a free-standing (101) film of 6 cation layers cut from tetragonal (P42/nmc) Hf0.5Zr0.5O2, indexed on a 3.6 × 3.6 × 5.2 Å cell, Hf and Zr in alternate planes, with 2 H2O taken up on each face, doped with 2 La for Hf and 1 O vacancy per 45 Å² cell, dopants in the outermost cation layer at the face with the higher vacuum level before doping / one-shot HSE06 on r²SCAN+rVV10 orbitals and geometries (remark: not checked against measurements; includes a lasting rearrangement of the host; sensitive to the arrangement of H; the k-mesh can miss a band edge) / ionisation energy (face with the higher vacuum level before doping): 6.70 eV / ionisation energy (face with the lower vacuum level before doping): 7.33 eV / electron affinity (face with the higher vacuum level before doping): 0.93 eV / electron affinity (face with the lower vacuum level before doping): 1.55 eV / calculated band gap (counting any surface states): 5.77 eV